Relaxed structures from a DFT study of In on Hf's site near the interface of amorphous HfO2 on amorphous In2O3

They can include metastable forms and reference structures, such as a clean host or a free molecule. Learned potentials proposed many of the starting structures, and made any amorphous part.

A periodic cell (Hf39In53O158, net moment 1 μB), relaxed in r2SCAN:
250
Lattice="11 0 0 0 11 0 0 0 26.2338" pbc="T T T"
O 10.88 9.504 0.015
Hf 7.713 8.156 0.207
Hf 5.568 5.496 0.317
O 9.52 7.159 0.262
O 5.836 9.482 0.256
O 10.977 4.594 0.423
O 3.883 6.467 0.533
In 9.831 0.244 0.623
O 1.068 0.845 0.566
In 1.8 5.714 0.58
O 7.728 0.885 0.744
O 2.716 3.693 0.993
O 2.792 9.687 1.115
In 5.727 0.356 1.388
In 0.763 2.922 1.41
In 4.319 8.306 1.413
O 3.781 1.286 1.593
O 6.502 7.207 1.646
O 8.667 9.354 1.663
O 9.908 1.995 1.879
In 10.722 8.341 1.897
In 7.93 2.871 2.035
O 5.576 4.622 2.096
O 1.506 7.264 2.087
In 2.125 0.161 2.447
O 6.099 2.033 2.635
In 4.187 3.083 2.693
O 1.025 4.769 2.894
O 8.247 4.716 3.053
O 0.202 10.196 3.077
O 5.63 10.17 3.218
O 1.376 1.962 3.285
In 7.489 9.173 3.327
In 6.487 5.948 3.445
O 4.261 7.5 3.389
In 10.156 5.341 3.599
O 10.005 7.457 3.721
In 2.365 6.446 3.786
In 10.294 1.415 3.9
O 8.256 1.977 4.072
O 3.503 4.517 4.177
O 7.146 7.579 4.508
O 2.695 10.557 4.485
In 6.349 0.945 4.552
O 4.351 2.001 4.638
O 10.427 3.419 4.732
In 1.572 3.611 4.66
In 4.247 9.044 4.843
O 7.906 10.418 4.936
In 0.814 9.598 5.047
O 2.252 8.046 5.282
O 6.418 5.007 5.4
In 8.306 3.587 5.47
O 1.275 5.591 5.565
In 8.958 7.523 5.634
O 10.723 0.47 5.687
O 9.242 5.495 5.671
In 4.804 3.711 5.809
In 3.213 0.869 6.114
O 5.119 10.686 6.145
O 6.703 2.389 6.197
O 1.841 2.556 6.435
O 10.377 8.881 6.463
O 4.635 7.904 6.627
In 9.008 10.544 6.657
In 10.765 4.946 7.021
In 2.636 6.716 6.986
In 6.037 6.329 7.124
O 4.196 5.187 7.239
O 7.594 7.888 7.184
O 9.648 3.097 7.396
In 0.339 1.578 7.525
O 4.224 2.323 7.453
O 1.897 10.871 7.56
In 6.019 1.341 7.837
In 5.748 9.313 7.856
O 1.584 5.008 8.129
O 7.427 10.749 8.078
O 10.102 6.462 8.32
O 10.146 0.086 8.387
In 2.968 3.582 8.529
O 7.296 5.142 8.565
O 1.714 7.674 8.568
In 0.381 9.239 8.567
O 4.731 10.926 8.972
In 8.285 7.165 9.078
O 5.952 7.635 9.108
In 8.717 3.482 9.299
O 1.526 2.126 9.354
In 2.681 0.293 9.55
O 6.634 2.368 9.565
In 0.731 6.044 9.725
O 9.574 8.857 9.695
O 10.483 4.321 9.944
In 8.655 10.795 9.992
In 6.032 4.466 10.125
O 4.047 4.132 10.185
O 1.382 9.937 10.398
O 9.335 1.795 10.591
In 5.609 0.825 10.814
O 6.673 10.011 10.862
In 0.378 2.863 11.091
O 7.841 4.236 11.239
O 7.939 7.312 11.167
In 5.652 7.974 11.151
O 3.629 1.035 11.296
O 3.549 7.393 11.262
O 0.456 7.145 11.448
O 1.67 4.733 11.526
O 5.743 5.863 11.705
In 9.708 8.286 11.82
In 1.992 8.601 11.877
In 3.66 5.387 11.951
O 9.01 10.297 12.069
In 8.324 2.568 12.369
O 6.706 1.243 12.503
In 7.717 5.837 12.651
O 1.009 1.676 12.783
O 10.202 3.699 12.846
In 3.07 2.138 12.959
In 0.242 5.517 12.965
O 4.368 3.683 13.121
O 5.827 8.614 13.157
In 7.119 10.253 13.171
O 0.246 9.056 13.287
O 9.503 6.8 13.42
O 3.147 9.072 13.556
In 10.258 10.844 13.628
O 9.24 1.611 14.02
O 7.16 3.525 14.111
O 4.074 6.079 14.241
O 1.486 4.082 14.295
O 6.859 5.741 14.542
O 3.651 0.993 14.583
Hf 0.125 2.686 14.584
O 8.831 9.391 14.633
O 0.861 6.55 14.699
Hf 5.298 4.279 14.836
Hf 4.536 8.134 14.771
In 2.224 10.43 14.795
O 6.88 0.346 15.116
O 0.503 0.577 15.167
Hf 10.461 7.994 15.173
Hf 7.941 2.198 15.637
O 9.625 3.635 15.636
Hf 2.428 5.556 15.555
O 6.281 8.496 15.719
O 1.186 8.883 15.76
O 3.531 3.845 15.93
O 3.865 9.771 16.086
Hf 4.904 0.634 16.196
O 5.877 2.601 16.212
O 9.384 6.547 16.346
O 3.342 7.238 16.359
In 7.193 6.843 16.507
Hf 8.03 10.037 16.471
O 9.109 0.817 16.57
O 0.852 2.487 16.614
O 5.673 5.323 16.689
O 10.011 9.376 16.897
Hf 9.38 4.738 17.302
Hf 0.072 0.791 17.411
O 1.734 5.103 17.387
Hf 2.264 8.566 17.422
O 8.009 3.203 17.476
O 6.232 10.73 17.467
O 3.631 1.191 17.614
Hf 2.536 3.147 17.664
O 7.82 8.405 17.838
O 1.502 10.449 17.906
Hf 6.224 3.992 18.004
O 0.667 7.534 18.167
O 7.672 5.566 18.298
O 4.377 3.449 18.557
O 10.607 4.467 18.795
Hf 9.883 8.636 18.804
O 8.464 10.424 18.816
O 10.064 1.585 19.039
O 1.482 1.705 18.961
Hf 6.559 9.708 19.138
O 3.177 9.075 19.229
Hf 2.915 0.186 19.388
Hf 1.195 5.857 19.388
O 5.827 7.877 19.42
O 3.141 6.287 19.587
O 2.114 3.922 19.651
O 9.085 7.175 19.911
O 4.959 10.784 19.898
Hf 0.225 2.952 20.145
O 6.111 4.482 20.088
Hf 7.148 6.413 20.201
O 10.482 9.9 20.25
Hf 8.931 0.615 20.431
Hf 4.078 3.699 20.528
Hf 4.026 7.678 20.535
O 7.198 1.815 20.6
O 0.531 7.419 20.692
O 3.646 1.732 20.801
O 7.173 10.261 21.067
O 0.27 4.921 21.202
O 1.917 10.77 21.215
O 9.574 2.5 21.347
O 8.407 5.152 21.316
Hf 5.614 0.801 21.54
O 5.479 6.638 21.524
Hf 0.841 9.113 21.735
Hf 7.437 3.501 21.84
Hf 9.897 6.54 21.846
O 1.079 2.481 22.006
O 3.183 4.739 21.996
O 7.798 7.619 21.983
O 2.793 8.077 22.07
O 5.362 2.868 22.156
O 9.326 0.129 22.376
O 10.013 8.533 22.647
O 4.255 10.929 22.727
Hf 2.468 1.074 22.826
Hf 8.045 9.566 22.884
Hf 1.311 4.454 23.038
O 6.462 4.778 23.229
O 0.632 6.458 23.244
Hf 10.23 1.793 23.287
Hf 6.506 6.8 23.373
O 6.782 0.326 23.522
O 8.207 2.772 23.511
Hf 4.437 4.409 23.623
O 6.166 8.831 23.647
O 0.812 0.602 23.828
O 2.987 2.831 23.824
O 1.158 9.042 23.825
O 9.182 6.294 23.894
O 10.745 3.661 24.022
O 4.576 6.44 23.992
Hf 2.634 7.317 24.022
O 2.499 5.237 24.522
Hf 5.035 10.31 24.533
Hf 10.476 7.877 24.687
O 8.589 9.03 24.803
O 3.143 0.435 24.864
O 3.533 8.919 24.922
O 9.359 1.124 25.021
Hf 7.434 1.776 25.102
In 9.395 4.769 25.335
O 6.896 6.565 25.425
O 4.976 3.886 25.516
O 5.486 1.136 25.583
O 1.285 7.39 25.62
Hf 1.787 10.095 25.558
In 3.541 2.248 25.878
O 7.838 3.606 26.186

A periodic cell (Hf39In53O158, charge -1), relaxed in r2SCAN:
250
Lattice="11 0 0 0 11 0 0 0 26.2338" pbc="T T T"
O 10.882 9.515 0.029
Hf 7.707 8.178 0.208
Hf 5.542 5.504 0.307
O 9.512 7.184 0.28
O 5.83 9.498 0.255
O 10.969 4.596 0.431
In 9.825 0.256 0.592
O 1.073 0.85 0.565
In 1.786 5.725 0.59
O 3.867 6.481 0.562
O 7.725 0.895 0.724
O 2.709 3.7 0.995
O 2.795 9.68 1.124
In 5.728 0.367 1.377
In 0.761 2.925 1.42
In 4.342 8.318 1.439
O 3.776 1.289 1.59
O 6.496 7.245 1.674
O 8.661 9.371 1.67
O 9.91 1.988 1.868
In 10.702 8.351 1.912
In 7.934 2.867 2.026
O 5.568 4.633 2.088
O 1.476 7.261 2.111
In 2.128 0.155 2.451
O 6.097 2.041 2.626
In 4.183 3.085 2.689
O 1.026 4.761 2.903
O 8.249 4.709 3.053
O 0.205 10.194 3.104
O 5.631 10.161 3.199
O 1.377 1.952 3.289
In 7.478 9.14 3.325
In 6.494 5.936 3.447
O 4.249 7.494 3.405
In 10.158 5.329 3.614
O 9.967 7.441 3.719
In 2.356 6.438 3.8
In 10.292 1.378 3.886
O 8.257 1.952 4.054
O 3.497 4.508 4.183
In 6.353 0.925 4.534
O 7.129 7.564 4.533
O 2.706 10.539 4.482
O 4.351 1.99 4.625
O 10.418 3.389 4.705
In 1.56 3.6 4.675
In 4.255 9.024 4.864
O 7.917 10.395 4.923
In 0.835 9.598 5.081
O 2.258 8.029 5.308
O 6.429 4.988 5.399
In 8.326 3.554 5.475
O 1.256 5.573 5.581
In 8.956 7.498 5.643
O 10.719 0.457 5.691
O 9.259 5.469 5.698
In 4.813 3.696 5.8
In 3.225 0.856 6.105
O 5.137 10.67 6.121
O 6.706 2.37 6.173
O 1.841 2.535 6.44
O 10.385 8.854 6.466
O 4.652 7.885 6.645
In 9.015 10.518 6.651
In 2.641 6.688 7.004
In 10.757 4.925 7.087
In 6.053 6.3 7.135
O 4.206 5.164 7.238
O 7.619 7.86 7.207
O 4.237 2.301 7.434
O 9.639 3.054 7.383
In 0.344 1.541 7.529
O 1.908 10.835 7.526
In 6.03 1.311 7.804
In 5.791 9.278 7.864
O 1.608 4.993 8.14
O 7.443 10.733 8.054
O 10.163 0.032 8.395
O 10.122 6.467 8.368
In 2.977 3.544 8.523
O 7.304 5.108 8.566
O 1.721 7.643 8.59
In 0.348 9.166 8.59
O 4.743 10.884 8.926
In 8.278 7.115 9.13
O 5.981 7.587 9.109
O 1.552 2.068 9.339
In 8.704 3.425 9.314
In 2.691 0.221 9.524
O 6.647 2.342 9.53
O 9.564 8.809 9.739
O 10.516 4.247 9.843
In 0.759 6.005 9.768
In 8.675 10.761 10.009
In 6.042 4.434 10.141
O 4.055 4.055 10.19
O 1.381 9.892 10.403
O 9.335 1.758 10.603
In 5.651 0.769 10.762
O 6.721 9.971 10.787
In 0.396 2.824 11.058
In 5.672 7.944 11.148
O 7.85 4.234 11.25
O 7.923 7.238 11.236
O 3.56 7.377 11.169
O 3.673 0.933 11.258
O 1.646 4.739 11.488
O 0.451 7.106 11.508
O 5.716 5.835 11.681
In 3.642 5.364 11.929
In 9.676 8.223 11.871
In 2.026 8.559 11.876
O 9.023 10.254 12.089
In 8.309 2.577 12.407
O 6.705 1.232 12.459
O 1.117 1.671 12.731
O 10.25 3.633 12.779
In 7.612 5.788 12.809
In 3.19 2.069 12.909
In 0.203 5.47 13.002
O 4.409 3.662 13.114
O 5.813 8.709 13.114
In 7.132 10.291 13.184
O 0.232 8.974 13.333
O 9.493 6.724 13.479
O 3.168 8.915 13.587
In 10.245 10.781 13.671
O 9.311 1.6 14
O 7.305 3.667 14.124
O 3.844 6.096 14.055
O 1.493 4.098 14.224
O 3.685 0.903 14.536
Hf 0.201 2.59 14.485
O 6.411 6.196 14.479
O 8.822 9.375 14.638
Hf 4.713 7.996 14.726
Hf 5.42 4.299 14.801
In 2.289 10.321 14.791
O 6.908 0.346 15.105
O 0.584 0.514 15.128
O 0.527 6.216 15.157
Hf 10.42 8.036 15.229
Hf 2.495 5.522 15.474
O 9.764 3.683 15.552
Hf 7.97 2.301 15.653
O 1.226 8.742 15.732
O 6.342 8.581 15.78
O 3.528 3.876 15.931
O 5.852 2.569 16.039
O 3.87 9.717 16.125
Hf 4.949 0.634 16.151
O 9.332 6.634 16.422
O 3.421 7.146 16.363
O 9.165 0.824 16.51
In 7.18 6.817 16.55
Hf 8.009 10.063 16.477
O 0.876 2.501 16.553
O 5.718 5.226 16.629
Hf 10.499 5.039 16.759
O 10.024 9.381 16.88
O 1.581 5.055 17.297
Hf 0.082 0.794 17.372
O 7.963 3.138 17.447
Hf 2.34 8.518 17.392
O 6.247 10.799 17.484
O 3.638 1.216 17.575
Hf 2.608 3.11 17.656
O 1.512 10.423 17.845
O 7.818 8.451 17.879
Hf 6.349 4.029 18.062
O 0.645 7.483 18.146
O 7.387 5.737 18.404
O 4.42 3.49 18.548
O 10.59 4.546 18.733
Hf 9.851 8.64 18.803
O 8.477 10.468 18.805
O 1.488 1.716 18.917
O 10.088 1.576 19.021
Hf 6.564 9.743 19.14
O 3.151 9.084 19.224
Hf 2.903 0.184 19.351
Hf 1.163 5.889 19.448
O 3.116 6.337 19.527
O 5.796 7.951 19.491
O 2.116 3.948 19.605
O 4.938 10.804 19.886
O 9.055 7.23 19.97
Hf 0.185 3.008 20.063
O 6.109 4.44 20.205
Hf 7.11 6.439 20.232
O 10.474 9.902 20.247
Hf 8.928 0.647 20.414
Hf 4.084 3.699 20.517
Hf 4.001 7.698 20.537
O 7.184 1.824 20.608
O 0.523 7.447 20.708
O 3.638 1.743 20.781
O 7.165 10.279 21.069
O 0.25 4.949 21.193
O 1.912 10.785 21.187
O 9.563 2.538 21.311
O 8.393 5.187 21.361
Hf 5.597 0.812 21.532
O 5.429 6.66 21.56
Hf 0.823 9.146 21.74
Hf 7.407 3.529 21.828
Hf 9.867 6.571 21.863
O 1.063 2.513 21.958
O 3.175 4.76 21.977
O 7.782 7.657 22.049
O 2.772 8.101 22.078
O 5.334 2.852 22.2
O 9.315 0.154 22.359
O 10.004 8.562 22.665
O 4.237 10.943 22.723
Hf 2.449 1.102 22.79
Hf 8.032 9.59 22.893
Hf 1.301 4.464 23.019
Hf 10.218 1.822 23.247
O 6.438 4.794 23.246
O 0.628 6.475 23.242
Hf 6.473 6.819 23.39
O 6.772 0.34 23.526
O 8.202 2.792 23.504
Hf 4.415 4.417 23.616
O 6.15 8.852 23.673
O 0.794 0.621 23.776
O 2.953 2.849 23.815
O 1.147 9.059 23.84
O 9.189 6.315 23.926
O 10.742 3.677 24.011
O 4.553 6.448 24.032
Hf 2.613 7.326 24.021
O 2.479 5.244 24.517
Hf 5.016 10.331 24.529
Hf 10.468 7.895 24.699
O 8.587 9.063 24.82
O 3.119 0.45 24.857
O 3.522 8.932 24.922
O 9.358 1.144 24.998
Hf 7.428 1.786 25.08
In 9.393 4.764 25.329
O 6.881 6.584 25.444
O 4.949 3.897 25.517
O 5.472 1.155 25.579
O 1.277 7.4 25.63
Hf 1.793 10.095 25.569
In 3.52 2.254 25.871
O 7.832 3.614 26.183

A periodic cell (Hf39In53O158, charge +1), relaxed in HSE06:
250
Lattice="11 0 0 0 11 0 0 0 26.2338" pbc="T T T"
O 10.872 9.505 0.037
Hf 5.57 5.514 0.346
O 9.514 7.178 0.313
Hf 7.71 8.12 0.259
O 5.782 9.454 0.312
O 10.969 4.542 0.429
O 3.856 6.44 0.528
In 9.813 0.231 0.632
O 1.054 0.864 0.559
In 1.77 5.672 0.627
O 7.734 0.848 0.736
O 2.715 3.671 0.993
O 2.725 9.738 1.104
In 4.181 8.312 1.326
In 5.742 0.345 1.412
In 0.766 2.886 1.387
O 3.806 1.296 1.617
O 6.538 7.102 1.627
O 8.652 9.348 1.709
O 9.913 1.956 1.901
In 10.739 8.353 1.915
In 7.961 2.856 2.032
O 5.601 4.614 2.117
O 1.523 7.278 2.069
In 2.129 0.19 2.454
O 6.144 2.027 2.632
In 4.231 3.091 2.699
O 1.048 4.801 2.881
O 8.315 4.696 3.027
O 0.239 10.195 3.094
O 1.378 1.986 3.275
O 4.211 7.614 3.314
O 5.686 10.242 3.293
In 6.607 5.917 3.425
In 7.513 9.235 3.388
In 10.191 5.347 3.597
O 10.077 7.449 3.738
In 2.386 6.492 3.772
In 10.324 1.461 3.923
O 8.293 2.012 4.103
O 3.527 4.545 4.163
O 7.23 7.572 4.467
O 2.732 10.608 4.498
In 6.394 0.999 4.575
In 1.614 3.649 4.629
O 4.414 2.055 4.652
O 10.477 3.449 4.76
In 4.258 9.094 4.793
In 0.855 9.637 5.045
O 7.923 10.447 5.015
O 2.274 8.08 5.279
O 6.454 5.032 5.4
In 8.353 3.599 5.505
O 1.316 5.62 5.555
In 9.018 7.541 5.623
O 10.752 0.5 5.69
O 9.265 5.511 5.662
In 4.83 3.765 5.809
In 3.282 0.922 6.113
O 6.755 2.419 6.225
O 5.182 10.762 6.172
O 1.907 2.59 6.39
O 4.703 7.965 6.54
O 10.424 8.916 6.46
In 9.061 10.565 6.688
In 10.799 4.985 6.991
In 2.66 6.739 6.954
In 6.068 6.385 7.09
O 4.22 5.258 7.211
O 7.65 7.935 7.156
O 9.697 3.151 7.43
In 0.409 1.649 7.479
O 4.278 2.384 7.469
O 1.992 10.934 7.553
In 5.819 9.382 7.743
In 6.083 1.409 7.876
O 1.588 5.015 8.124
O 7.53 10.805 8.216
O 10.286 0.125 8.344
O 10.113 6.481 8.302
In 2.998 3.625 8.526
O 1.742 7.67 8.541
In 0.451 9.246 8.53
O 7.294 5.219 8.597
O 5.959 7.73 9.002
O 4.827 10.961 8.989
In 8.309 7.212 9.056
O 1.539 2.185 9.325
In 8.734 3.57 9.324
In 2.711 0.365 9.527
O 6.709 2.441 9.565
In 0.73 6.058 9.703
O 9.625 8.918 9.67
O 10.461 4.396 10.025
In 8.954 10.949 9.961
In 6.043 4.469 10.139
O 4.056 4.216 10.163
O 1.433 9.972 10.338
O 9.423 1.89 10.614
In 5.576 0.751 10.825
In 5.463 7.902 10.977
In 0.412 2.908 11.094
O 7.887 7.373 11.125
O 3.627 1.174 11.233
O 3.446 7.376 11.248
O 7.809 4.318 11.308
O 0.411 7.146 11.419
O 1.646 4.751 11.534
O 5.976 9.793 11.497
O 5.676 5.938 11.662
In 9.665 8.284 11.787
In 1.919 8.618 11.821
In 3.615 5.37 11.969
O 8.921 10.283 11.994
O 6.84 1.232 12.299
In 8.326 2.659 12.426
In 7.611 5.947 12.678
O 1.052 1.697 12.756
O 10.213 3.698 12.883
In 0.196 5.528 12.943
In 3.093 2.152 12.978
O 4.403 3.69 13.12
O 0.231 9.079 13.204
In 7.112 10.36 13.19
O 9.453 6.825 13.391
O 3.119 9.068 13.498
In 10.217 10.803 13.618
O 6.078 8.581 13.872
O 9.264 1.567 14.001
O 3.792 6.12 14.116
O 7.17 3.329 14.193
O 1.5 4.03 14.264
O 3.69 0.923 14.545
O 6.599 5.875 14.457
Hf 0.129 2.645 14.563
O 8.867 9.392 14.635
O 0.784 6.479 14.724
Hf 5.411 4.195 14.824
Hf 4.236 8.024 14.771
In 2.202 10.436 14.768
O 6.912 0.306 15.103
O 0.504 0.553 15.138
Hf 10.403 7.923 15.193
O 6.241 8.511 15.316
Hf 2.374 5.436 15.526
Hf 7.952 2.151 15.646
O 9.654 3.535 15.694
O 1.145 8.888 15.734
O 3.558 3.804 15.924
O 3.79 9.698 16.107
Hf 4.907 0.625 16.214
O 9.284 6.413 16.246
O 5.868 2.528 16.259
In 7.154 6.738 16.337
O 3.294 7.154 16.377
Hf 8.079 10.009 16.494
O 9.189 0.732 16.599
O 0.931 2.463 16.581
O 5.687 5.242 16.674
O 9.861 8.997 16.959
Hf 9.346 4.687 17.319
Hf 0.106 0.85 17.433
O 1.752 5.031 17.402
Hf 2.261 8.577 17.396
O 7.999 3.151 17.495
O 7.281 8.416 17.519
O 6.282 10.826 17.468
O 3.57 1.092 17.596
Hf 2.578 3.112 17.667
Hf 6.235 3.948 18.03
O 1.315 10.345 18.028
O 0.745 7.443 18.126
O 7.653 5.534 18.308
O 4.407 3.342 18.582
O 10.612 4.435 18.785
O 8.518 10.201 18.822
O 10.054 1.554 19.044
O 1.486 1.682 18.962
Hf 10.138 8.609 18.971
Hf 6.541 9.665 19.088
O 3.182 9.055 19.197
Hf 2.902 0.149 19.43
Hf 1.232 5.797 19.357
O 5.812 7.875 19.514
O 3.149 6.266 19.615
O 2.137 3.882 19.652
O 8.984 7.289 19.852
O 4.958 10.753 19.894
Hf 0.221 2.931 20.149
O 6.101 4.455 20.102
Hf 7.123 6.395 20.21
Hf 8.935 0.544 20.438
O 10.519 9.976 20.381
Hf 4.095 3.651 20.546
O 7.212 1.788 20.616
O 0.418 7.498 20.586
Hf 4.012 7.666 20.561
O 3.64 1.682 20.823
O 7.186 10.231 21.046
O 0.279 4.926 21.167
O 9.595 2.442 21.347
O 8.426 5.139 21.286
O 1.948 10.724 21.25
Hf 5.638 0.756 21.539
O 5.446 6.604 21.539
Hf 7.434 3.489 21.843
Hf 0.853 9.1 21.816
Hf 9.877 6.543 21.859
O 1.094 2.47 22.001
O 3.192 4.694 21.992
O 7.799 7.559 22.028
O 5.373 2.833 22.15
O 2.75 8.064 22.08
O 9.278 0.119 22.403
O 9.995 8.512 22.677
O 4.266 10.917 22.743
Hf 2.503 1.082 22.824
Hf 8.024 9.542 22.905
Hf 1.316 4.452 23.003
O 0.676 6.479 23.141
O 6.45 4.773 23.21
Hf 10.237 1.764 23.282
Hf 6.442 6.799 23.385
O 6.775 0.299 23.533
O 8.215 2.759 23.511
Hf 4.425 4.398 23.638
O 6.131 8.83 23.63
O 0.833 0.566 23.807
O 3.015 2.815 23.835
O 9.274 6.24 23.929
O 1.129 9.012 23.885
O 10.767 3.631 23.997
O 4.535 6.434 24
Hf 2.59 7.292 24.054
O 2.485 5.211 24.491
Hf 5.017 10.299 24.553
Hf 10.446 7.858 24.728
O 8.553 8.988 24.819
O 3.158 0.455 24.87
O 9.376 1.111 25.025
O 3.487 8.92 24.96
Hf 7.446 1.745 25.102
In 9.422 4.679 25.311
O 6.878 6.566 25.409
O 4.996 3.89 25.526
Hf 1.751 10.166 25.544
O 5.5 1.111 25.604
O 1.219 7.269 25.614
In 3.584 2.254 25.892
O 7.878 3.556 26.188

A periodic cell (Hf39In53O158, charge +1), relaxed in HSE06:
250
Lattice="11 0 0 0 11 0 0 0 26.2338" pbc="T T T"
O 10.868 9.519 0.034
O 9.521 7.181 0.297
Hf 7.713 8.131 0.257
O 5.786 9.449 0.319
O 10.995 4.554 0.427
Hf 5.62 5.492 0.356
O 3.903 6.421 0.515
In 9.819 0.251 0.622
O 1.056 0.868 0.567
In 1.805 5.675 0.563
O 7.737 0.872 0.735
O 2.73 3.676 0.988
O 2.723 9.73 1.101
In 4.173 8.3 1.308
In 5.749 0.339 1.42
In 0.781 2.903 1.411
O 3.81 1.291 1.618
O 6.59 7.068 1.629
O 8.655 9.347 1.71
O 9.926 1.964 1.906
In 10.749 8.336 1.905
In 7.966 2.84 2.042
O 1.534 7.245 2.046
O 5.615 4.589 2.125
In 2.135 0.18 2.457
O 6.149 2.01 2.652
In 4.238 3.072 2.712
O 1.059 4.769 2.899
O 8.334 4.67 3.039
O 0.25 10.17 3.091
O 1.393 1.968 3.287
O 4.215 7.59 3.293
O 5.694 10.221 3.297
In 6.628 5.884 3.431
In 7.516 9.202 3.387
In 10.207 5.322 3.619
O 10.085 7.427 3.734
In 2.392 6.455 3.755
In 10.335 1.437 3.922
O 8.301 1.972 4.111
O 3.538 4.512 4.177
O 7.233 7.542 4.472
O 2.739 10.575 4.495
In 6.404 0.963 4.587
O 4.419 2.013 4.663
In 1.62 3.626 4.653
O 10.483 3.418 4.761
In 4.259 9.053 4.787
In 0.863 9.6 5.039
O 7.923 10.403 5.025
O 2.28 8.04 5.267
O 6.468 4.978 5.394
In 8.362 3.557 5.515
O 1.31 5.593 5.56
In 9.026 7.512 5.621
O 10.765 0.467 5.686
O 9.272 5.482 5.682
In 4.85 3.707 5.825
In 3.288 0.88 6.114
O 6.757 2.367 6.245
O 5.181 10.709 6.187
O 1.921 2.565 6.413
O 4.707 7.903 6.525
O 10.429 8.885 6.457
In 9.07 10.539 6.687
In 10.798 4.96 7.026
In 2.667 6.695 6.95
In 6.073 6.33 7.075
O 4.23 5.199 7.214
O 7.646 7.895 7.152
O 9.697 3.099 7.398
In 0.417 1.603 7.479
O 4.283 2.311 7.493
O 2.006 10.896 7.546
In 5.839 9.317 7.721
In 6.082 1.339 7.906
O 1.602 4.994 8.124
O 7.538 10.749 8.219
O 10.294 0.079 8.345
O 10.153 6.51 8.298
In 2.977 3.564 8.509
In 0.42 9.162 8.535
O 7.281 5.18 8.562
O 1.774 7.64 8.55
In 8.316 7.155 9.037
O 5.955 7.689 9.003
O 4.857 10.854 9.039
O 1.53 2.135 9.332
In 8.716 3.483 9.277
In 2.69 0.302 9.518
O 6.762 2.395 9.536
In 0.76 6.029 9.725
O 9.598 8.888 9.676
O 10.456 4.353 9.909
In 8.956 10.911 9.964
In 6.011 4.379 10.076
O 4.024 4.136 10.164
O 1.404 9.915 10.34
O 9.422 1.839 10.628
In 5.548 0.497 10.916
In 5.463 7.772 10.974
In 0.375 2.927 11.078
O 7.886 7.289 11.091
O 3.612 1.025 11.242
O 7.813 4.21 11.207
O 3.432 7.314 11.275
O 0.368 7.147 11.426
O 1.613 4.775 11.494
O 5.693 5.816 11.64
In 9.61 8.287 11.79
In 1.894 8.576 11.832
O 5.882 9.593 11.753
In 3.604 5.316 11.978
O 8.813 10.262 12.004
O 6.757 1.138 12.372
In 8.258 2.576 12.376
In 7.72 5.779 12.56
O 1.026 1.747 12.735
O 10.165 3.744 12.829
In 3.077 2.079 12.925
In 0.188 5.548 12.966
O 4.352 3.629 13.098
O 0.12 9.089 13.234
O 9.399 6.816 13.382
In 6.986 10.278 13.409
O 3.005 8.989 13.545
In 10.112 10.838 13.601
O 9.249 1.658 13.986
O 7.183 3.585 14.105
O 1.449 4.119 14.239
O 3.853 6.064 14.17
O 6.565 5.952 14.297
Hf 0.114 2.689 14.535
O 3.585 0.941 14.556
O 6.246 7.332 14.582
O 8.727 9.48 14.664
Hf 5.276 4.239 14.809
O 0.726 6.542 14.75
Hf 4.249 8.131 14.842
O 5.528 9.708 14.812
In 2.117 10.437 14.761
O 0.44 0.583 15.097
O 7.035 0.576 15.195
Hf 10.323 7.977 15.178
Hf 2.335 5.501 15.525
Hf 7.935 2.361 15.602
O 9.689 3.674 15.671
O 1.015 8.945 15.765
O 3.522 3.85 15.9
Hf 4.949 0.432 16.064
O 5.868 2.688 16.181
O 9.197 6.481 16.231
O 3.572 9.735 16.251
O 3.238 7.212 16.37
O 0.951 2.498 16.53
In 7.151 6.872 16.543
O 9.233 0.938 16.616
O 5.712 5.354 16.593
Hf 8.104 10.254 16.559
O 9.734 9.014 16.964
Hf 9.362 4.766 17.314
O 6.954 8.702 17.264
Hf 0.111 0.919 17.433
O 1.757 5.05 17.403
Hf 2.174 8.614 17.402
O 8.005 3.268 17.491
O 6.29 0.06 17.55
O 3.566 1.077 17.556
Hf 2.601 3.103 17.633
Hf 6.207 4.024 17.965
O 0.664 7.424 18.109
O 1.146 10.317 18.117
O 7.621 5.633 18.304
O 4.412 3.395 18.551
O 10.609 4.466 18.786
O 8.495 10.255 18.797
O 1.49 1.722 18.932
Hf 10.159 8.686 18.971
O 10.065 1.59 19.065
Hf 6.498 9.758 19.07
O 3.148 9.104 19.166
Hf 1.238 5.821 19.343
Hf 2.913 0.199 19.378
O 5.84 7.916 19.444
O 2.148 3.906 19.64
O 3.145 6.332 19.599
O 8.931 7.399 19.797
O 4.928 10.736 19.948
Hf 0.228 2.969 20.146
O 6.1 4.5 20.081
Hf 7.114 6.452 20.237
O 10.466 10.029 20.43
Hf 8.931 0.587 20.452
Hf 4.101 3.684 20.525
Hf 4.015 7.748 20.517
O 7.203 1.824 20.623
O 0.398 7.555 20.578
O 3.659 1.716 20.792
O 7.19 10.267 21.041
O 0.289 4.965 21.16
O 1.937 10.778 21.236
O 8.451 5.179 21.252
O 9.59 2.488 21.352
O 5.441 6.702 21.516
Hf 5.639 0.795 21.558
Hf 7.442 3.533 21.823
Hf 0.851 9.158 21.809
Hf 9.885 6.585 21.859
O 1.095 2.51 21.995
O 3.198 4.723 21.98
O 7.811 7.578 22.039
O 2.753 8.118 22.046
O 5.372 2.872 22.151
O 9.254 0.175 22.427
O 9.995 8.552 22.685
Hf 2.489 1.11 22.816
O 4.256 10.961 22.752
Hf 8.027 9.579 22.902
Hf 1.321 4.482 22.993
O 0.695 6.519 23.119
O 6.446 4.834 23.16
Hf 10.229 1.811 23.287
Hf 6.415 6.852 23.382
O 6.763 0.345 23.531
O 8.197 2.809 23.512
Hf 4.43 4.421 23.621
O 6.131 8.88 23.62
O 0.821 0.607 23.801
O 3.018 2.843 23.828
O 9.308 6.266 23.924
O 1.137 9.054 23.872
O 10.767 3.677 23.992
O 4.514 6.466 23.956
Hf 2.589 7.329 24.015
O 2.482 5.241 24.491
Hf 5.01 10.332 24.552
Hf 10.452 7.892 24.721
O 8.549 9.014 24.819
O 3.147 0.478 24.876
O 9.371 1.169 25.034
O 3.493 8.941 24.95
Hf 7.439 1.79 25.103
In 9.435 4.721 25.33
O 6.872 6.59 25.391
O 5.022 3.898 25.499
Hf 1.754 10.179 25.55
O 5.502 1.123 25.618
O 1.236 7.311 25.597
In 3.593 2.271 25.888
O 7.867 3.605 26.202
